Simulation summary

Calculations on an O atom (bonded to 2 In and 2 Zn; 3.41 Å from the defect) at an O vacancy holding one H (charge +1; as H on metal; the missing O was bonded to 2 In and 2 Ga; nearest metals Ga at 1.9 Å, In at 2.2 Å, Ga at 2.6 Å, In at 2.8 Å and In at 3.5 Å) in amorphous InGaZnO4 (cooled at 270 K/ps) with HSE06 on r2SCAN geometries (remark: such values missed their lab check; a learned potential made the glass; the sign means little, as η is near 1) yield a ¹⁷O QCC (C_Q) of 2.92 MHz.